Calculations on Mg4MoTeO10 in #38 with HSE yield a Mo–neighbour distance averaged over the 6 closest atoms of 1.908 Å.

With r²SCAN, we obtain for HfZrCr2Mo2 in #44 a Mo–neighbour distance averaged over the 6 closest atoms of 2.604 Å.

With r²SCAN+D3(BJ), we obtain for MoWReS5Te in Cm a Mo–neighbour distance averaged over the 6 closest atoms of 2.467 Å and a W–neighbour distance averaged over the 6 closest atoms of 2.410 Å.